## Y3InO6 (space group R-3, rhombohedral), Ti_Y defect, 1 in 12
GGA-PBEsol results
net μ_spin per cell: 0.926 μB
largest single-site spin moment (m_max): 0.630 μB

## Tl2O2ClBr (space group Pmm2, orthorhombic), Se_Br defect, 1 in 4
r²SCAN+D3(BJ) results
net μ_spin per cell: 1 μB
largest single-site spin moment (m_max): 0.714 μB

## AgI (silver(I) iodide) (space group P6_3mc, hexagonal), v_I^0 defect (site 1 of 2), 32-atom cell
r²SCAN+D3(BJ) results
remark: doubtful: the moment doesn't fit the electron count, so bands are partly filled on this k-mesh
net μ_spin per cell: 0.778 μB
largest single-site spin moment (m_max): 0.084 μB

## BeCd3S4 (space group P-43m, cubic), Bi_S defect, 1 in 16
GGA-PBEsol results
net μ_spin per cell: 1 μB
largest single-site spin moment (m_max): 0.169 μB

## InAl3P2As2 (space group Amm2, orthorhombic), v_As^0 defect (next to 4 Al), 32-atom cell
MVS results
net μ_spin per cell: 1.014 μB
largest single-site spin moment (m_max): 0.081 μB

## Cd2Mn3O8 (space group C2/m), N substituting for O (site 1 of 3), 1 in 16
LDA results
remark: not the ground state
net μ_spin per cell: 17 μB
largest single-site spin moment (m_max): 2.948 μB

## HfO2 (space group Pca21), H substituting for O (4-fold site), 1 in 16
LDA results
remark: doubtful: the moment doesn't fit the electron count, so bands are partly filled on this k-mesh
net μ_spin per cell: 0.873 μB
largest single-site spin moment (m_max): 0.150 μB

## β-Ge3N4 (space group P63/m), Be substituting for Ge, 1 in 18
GGA-PBEsol results
remark: doubtful: the moment doesn't fit the electron count, so bands are partly filled on this k-mesh
net μ_spin per cell: 1.889 μB
largest single-site spin moment (m_max): 0.392 μB

## β-YDS, Mo_Y defect, 1 in 6
GGA-PBEsol results
net μ_spin per cell: 3 μB

## HfSnO4 (space group Pmmm), neutral Sn vacancy (site 2 of 2), 24-atom cell
optB86b-vdW results
net μ_spin per cell: 3.961 μB
largest single-site spin moment (m_max): 0.513 μB

## tetragonal strontium molybdate(VI), Zn_Mo defect, 1 in 8
r²SCAN+rVV10 results
net μ_spin per cell: 4 μB
largest single-site spin moment (m_max): 0.808 μB

## Ca3VN3 (space group Cmcm, orthorhombic), Sn_V defect, 1 in 4
r²SCAN+rVV10 results
net μ_spin per cell: 1 μB
largest single-site spin moment (m_max): 0.119 μB

## MgIn2HfO6 (space group R3, rhombohedral), In_Hf^0 defect, 40-atom cell
r²SCAN results
net μ_spin per cell: 1 μB
largest single-site spin moment (m_max): 0.128 μB

## Sc2GaAl3N6 (space group P3m1, trigonal), v_Sc^0 defect (site 1 of 2), 48-atom cell
GGA-PBEsol results
remark: doubtful
net μ_spin per cell: 0.174 μB
largest single-site spin moment (m_max): 0.041 μB

## InGaZnO4 (indium gallium zinc oxide) (space group R3m, rhombohedral), W_Ga defect, 1 in 4
r²SCAN results
remark: doubtful: the moment doesn't fit the electron count, so bands are partly filled on this k-mesh
net μ_spin per cell: 2.111 μB
largest single-site spin moment (m_max): 1.015 μB

## MgGa2SnN4 (space group I-42m, tetragonal), vanadium substitutional on Sn, 1 in 4
TM results
remark: doubtful
net μ_spin per cell: 0.926 μB

## NaCr5Se8 (space group C2/m, monoclinic), Se_i^0 defect, 28-atom cell
SCAN+rVV10 results
net μ_spin per cell: 30 μB
largest single-site spin moment (m_max): 3.183 μB

## M'-yttrium orthotantalate (space group P2/c, monoclinic), Sr_Y defect, 1 in 4
optB88-vdW results
remark: doubtful: the moment doesn't fit the electron count, so bands are partly filled on this k-mesh
net μ_spin per cell: 0.808 μB
largest single-site spin moment (m_max): 0.066 μB

## ZrV2O7 (zirconium pyrovanadate) (space group Pa-3, cubic), Lu_Zr defect, 1 in 4
r²SCAN results
net μ_spin per cell: 1 μB
largest single-site spin moment (m_max): 0.061 μB

## InAs (indium(III) arsenide), Mn_In defect, 25% Mn
r²SCAN results
net μ_spin per cell: 4 μB
largest single-site spin moment (m_max): 4.042 μB

## L12-ordered CrPt3, Ag_Cr defect, 1 in 8
EV93 results
remark: doubtful
net μ_spin per cell: 18.23 μB

## melilite-type Ba2MgGe2O7, B_Ge defect, 1 in 4
GGA-PBEsol results
net μ_spin per cell: 1 μB
largest single-site spin moment (m_max): 0.415 μB

## SnS2 (tin(IV) sulfide) (space group I-42d, tetragonal), Al_Sn defect, 1 in 10
DD-r²SCANH results
net μ_spin per cell: 1 μB

## TiSi7C8 (space group P3m1, trigonal), N_C defect (site 4 of 8), 12.5% N
GGA-PBEsol results
remark: doubtful
net μ_spin per cell: 0.111 μB
largest single-site spin moment (m_max): 0.059 μB